Calculated properties

We ran r2SCAN molecular dynamics on the recoil ejection of N from the surface of bare NbN(100) (kick along the outward normal to the N atom, which has 5 N-Nb bonds to the surface and is outermost, 0.78 nm² cell at 0 K) (remark: not checked against measurements; from the kinematics of one elastic head-on hit from behind, so not a sputtering threshold) and found that its He ion energy at which the maximum energy transfer equals the threshold recoil energy is 11.2 eV, its Ne ion energy at which the maximum energy transfer equals the threshold recoil energy is 7.98 eV, its Ar ion energy at which the maximum energy transfer equals the threshold recoil energy is 10.0 eV, its Kr ion energy at which the maximum energy transfer equals the threshold recoil energy is 15.7 eV, its Xe ion energy at which the maximum energy transfer equals the threshold recoil energy is 22.2 eV and its electron beam energy at the knock-on threshold is 47.1 keV.